[r2SCAN+rVV10] CoIrTe4 in P2/m: Im ε_inter at ħω = 3 eV = 11, Im ε_inter at ħω = 5 eV = 8.0
[r2SCAN] WPd4Ag in Pmmm: Im ε_inter at ħω = 3 eV = 21, Im ε_inter at ħω = 5 eV = 5.4
[r2SCAN] Al7C3N3 in P6_3mc: Im ε_inter at ħω = 3 eV = 1.0, Im ε_inter at ħω = 5 eV = 3.4
[r2SCAN] MgRh3B in Amm2: Im ε_inter at ħω = 0.5 eV = 91, Im ε_inter at ħω = 0.75 eV = 50, Im ε_inter at ħω = 1 eV = 34, Im ε_inter at ħω = 1.25 eV = 22, Im ε_inter at ħω = 1.5 eV = 17, Im ε_inter at ħω = 2 eV = 16
[r2SCAN] La4GaGe2 in I-42d: Im ε_inter at ħω = 3 eV = 11, Im ε_inter at ħω = 5 eV = 8.0
[r2SCAN] Zr5Pb3Ge in P6_3/mcm: Im ε_inter at ħω = 0.5 eV = 32, Im ε_inter at ħω = 0.75 eV = 28, Im ε_inter at ħω = 1 eV = 23, Im ε_inter at ħω = 1.25 eV = 20, Im ε_inter at ħω = 1.5 eV = 22, Im ε_inter at ħω = 2 eV = 21
[r2SCAN+rVV10] Ba5SrAs4 in Immm: Im ε_inter at ħω = 0.5 eV = 0.67, Im ε_inter at ħω = 0.75 eV = 0.61, Im ε_inter at ħω = 1 eV = 1.0, Im ε_inter at ħω = 1.25 eV = 1.3, Im ε_inter at ħω = 1.5 eV = 2.0, Im ε_inter at ħω = 2 eV = 4.8
[r2SCAN] Ti2IrPt in Cmmm: Im ε_inter at ħω = 0.5 eV = 39, Im ε_inter at ħω = 0.75 eV = 22, Im ε_inter at ħω = 1 eV = 25, Im ε_inter at ħω = 1.25 eV = 22, Im ε_inter at ħω = 1.5 eV = 26, Im ε_inter at ħω = 2 eV = 26